{"formula": "antipolar Pbca phase of ZrO2 with 6.25% Te substitution on the cation sublattice", "case": "σ = 0, single SQS configuration, Zr30Te2O64", "xc": "PBEsol", "remark": "not checked against measurements", "shortest pseudocubic lattice parameter [angstrom]": 5.040, "bpc (apc ≤ bpc ≤ cpc) [angstrom]": 5.092, "longest edge of the pseudocubic cell [angstrom]": 5.262}
{"formula": "monoclinic (P21/c) HfO2 with La on 6.25% of the cation sites and compensating vacancies on 1.56% of the O sites", "case": "clamped to the polar phase's (111) plane at +1% biaxial strain, in its own lowest orientation, one quasi-random Hf30La2O63 cell", "xc": "PBEsol", "remark": "not checked against measurements", "shortest pseudocubic lattice parameter [angstrom]": 4.945, "bpc (apc ≤ bpc ≤ cpc) [angstrom]": 5.104, "longest edge of the pseudocubic cell [angstrom]": 5.302}
{"formula": "antipolar orthorhombic (Pbca) ZrO2 co-doped with 6.25 cat.% Y and 6.25 cat.% Ta", "case": "σ = 0, single SQS configuration, Zr28Y2Ta2O64", "xc": "LDA", "remark": "not checked against measurements", "shortest pseudocubic lattice parameter [angstrom]": 4.994, "bpc (apc ≤ bpc ≤ cpc) [angstrom]": 5.038, "longest edge of the pseudocubic cell [angstrom]": 5.212}
{"formula": "monoclinic (P21/c) ZrO2 with Yb on 18.8% of the cation sites and compensating vacancies on 4.69% of the O sites", "case": "stress-free, one quasi-random Zr26Yb6O61 cell", "xc": "r²SCAN", "remark": "not checked against measurements; the monoclinic phase is strongly distorted", "shortest pseudocubic lattice parameter [angstrom]": 5.207, "bpc (apc ≤ bpc ≤ cpc) [angstrom]": 5.210, "longest edge of the pseudocubic cell [angstrom]": 5.346}
{"formula": "P42/nmc-phase Hf0.5Zr0.5O2 whose cation sites are 18.8% Eu and whose O sites are 4.69% vacant, the vacancies compensating the dopant", "case": "σ = 0, single SQS configuration, Hf13Zr13Eu6O61", "xc": "HSE06", "remark": "not checked against measurements; the tetragonal cell is distorted, and is tetragonal only on average; nearer to cubic than to tetragonal", "shortest pseudocubic lattice parameter [angstrom]": 5.154, "bpc (apc ≤ bpc ≤ cpc) [angstrom]": 5.163, "longest edge of the pseudocubic cell [angstrom]": 5.164}
{"formula": "Ti-doped monoclinic ZrO2 (P21/c) with 9.38% of cation sites substituted", "case": "σ = 0, single SQS configuration, Zr29Ti3O64", "xc": "PBEsol", "remark": "not checked against measurements", "shortest pseudocubic lattice parameter [angstrom]": 5.099, "bpc (apc ≤ bpc ≤ cpc) [angstrom]": 5.181, "longest edge of the pseudocubic cell [angstrom]": 5.283}
{"formula": "tetragonal (P42/nmc) ZrO2 with Sc on 3.12% of the cation sites and Ta on 3.12% of the cation sites", "case": "stress-free, one quasi-random Zr30ScTaO64 cell", "xc": "PBEsol", "remark": "not checked against measurements", "shortest pseudocubic lattice parameter [angstrom]": 5.063, "bpc (apc ≤ bpc ≤ cpc) [angstrom]": 5.064, "longest edge of the pseudocubic cell [angstrom]": 5.177}
{"formula": "(Al, Ce)-codoped HfO2 in the antipolar Pbca structure (6.25% and 3.12% cation substitution, respectively, with compensating vacancies at 1.56% of O sites)", "case": "σ = 0, single SQS configuration, Hf29Al2CeO63", "xc": "LDA", "remark": "not checked against measurements", "shortest pseudocubic lattice parameter [angstrom]": 4.953, "bpc (apc ≤ bpc ≤ cpc) [angstrom]": 4.988, "longest edge of the pseudocubic cell [angstrom]": 5.155}